DFT results

| Formula | Space group | System | Method | Result |
|---|---|---|---|---|
| Hf<sub>2</sub>Zr<sub>2</sub>CN<sub>2</sub> | R3m, No. 160 | (0001) in-plane biaxial strain of +1.5% | SevenNet-l3i5 (machine-learned potential) | volume 14.4 Å^3/atom |
| cubic SrVO3 | Pm-3m | -2.4% biaxial strain in the (110) plane | SevenNet-0 (machine-learned potential) | strain energy 7.947 meV atom⁻¹; avg. in-plane stress (+ = tension) -4.937 GPa |